{"formula": "In₃GaSbP₃", "sg": "#160", "xc": "PBE", "enthalpy of formation [eV per atom]": -0.18}
{"formula": "MnP-type iridium monosilicide(001) slab", "sg": "#62", "case": "12.5 Å film", "xc": "rVV10", "DOS near E_F (about ±0.2 eV) [states/eV per atom]": 0.467}
{"formula": "GeSi₅(100) slab", "sg": "#44", "case": "5.8 Å film, hydrogen-capped", "xc": "r2SCAN", "γ (relative to bulk and molecular H₂) [J/m²]": 0.171}
{"formula": "Ga2AlInO6", "sg": "R3", "xc": "SevenNet-0 (machine-learned potential)", "enthalpy of formation [eV per atom]": -2.05}
{"formula": "wurtzite zinc monosulfide", "xc": "PBEsol", "enthalpy of formation [eV per atom]": -0.81, "experiment": "ZnS (sphalerite, F-43m): formation enthalpy -202.9 kJ/mol, or -1.051 eV/atom (298 K)"}
{"formula": "Ga₂PSb", "sg": "#160", "xc": "PBE", "DOS near E_F (about ±0.2 eV) [states/eV per atom]": 0.029}
{"formula": "Mg₃Zn₂CdO₆ (magnesium zinc cadmium oxide)", "sg": "#6", "xc": "r2SCAN", "average bond length from Zn to its 4 closest atoms [Å]": 1.986, "average bond length from Cd to its 4 closest atoms [Å]": 2.171}
{"formula": "ReO₃ (rhenium(VI) oxide)", "sg": "#182", "case": "under +1.5% of biaxial strain in the (0001) plane", "xc": "r2SCAN", "DOS near E_F (about ±0.4 eV) [states/eV per atom]": 0.256}
{"formula": "B₂NP", "sg": "#160", "xc": "SevenNet-0 (machine-learned potential)", "volume [A^3/atom]": 8.7}
{"formula": "Sc₃In₂N₅ (scandium indium nitride)", "sg": "#12", "case": "(100) slab, 18.4 Å film", "xc": "r2SCAN", "surface energy γ [J/m²]": 2.61}
{"formula": "Al₃PAsSb", "sg": "#8", "case": "neutral oxygen interstitial defect, 36-atom cell, from the pure elements", "xc": "PBE", "remark": "doubtful: it includes the strain energy of another functional's geometry", "ΔE_f [eV]": -2.07}
{"formula": "HfZrS₄ (hafnium zirconium sulfide)", "sg": "#12", "case": "freestanding sheet, 2 layers", "xc": "LDA (VWN)", "computed E_g^dir [eV]": 0.897}
{"formula": "MgSb2O6", "sg": "P42/mnm", "case": "(100) surface, 7.0 Å film", "xc": "PET-OMat-S (machine-learned potential)", "surface energy γ [J/m²]": 1.14}
{"formula": "layered LiTiO2", "sg": "R-3m", "case": "(11-20) surface, 4.3 Å film", "xc": "PBEsol", "DOS near E_F (about ±0.2 eV) [states/eV per atom]": 0.166}
{"formula": "intermetallic RuNiAl₃(100) slab", "sg": "#107", "case": "6.1 Å film", "xc": "PBE", "computed energy gap [eV]": 0.00}
{"formula": "Au6InSn", "sg": "P4/mmm", "xc": "revPBE", "computed energy gap [eV]": 0.00}